Computed values

* Al<sub>2</sub>Co<sub>2</sub>AuFeTi<sub>2</sub> (space group P-4m2, tetragonal): PBEsol (remark: not the ground state) lowest zone-centre optic mode frequency (negative when imaginary) 105.5 cm⁻¹
* AuSbSe (space group C2/m, monoclinic), pressurized to 2 GPa: BEEF-vdW average volume per atom 26.2 Å^3/atom